Crystal	Symmetry	System	Theory	Result
Ge2AsTe3	Immm, no. 71	-	r2SCAN+rVV10	density 6.52 g/cm³; energy above competing phases 109 meV/atom; cohesive energy 3.06 eV/atom; states at Fermi level 0.46 per eV per atom
Zr2CuAs	P21/m, no. 11	-	r²SCAN	density 7.39 g/cm³; energy above competing phases 18 meV/atom; cohesive energy 5.35 eV/atom; states at Fermi level 0.66 per eV per atom
Y8O	P-3m1	no spin	r²SCAN	density 4.60 g/cm³; cohesive energy 4.62 eV/atom; states at Fermi level 1.604 per eV per atom
K2TeCl4	I4/mmm, no. 139	-	r2SCAN+rVV10	density 2.76 g/cm³; energy above competing phases 50 meV/atom; cohesive energy 2.95 eV/atom